Computed values

[HSE06] Ra2MgUO6 in No. 186: calculated bandgap = 4.0 eV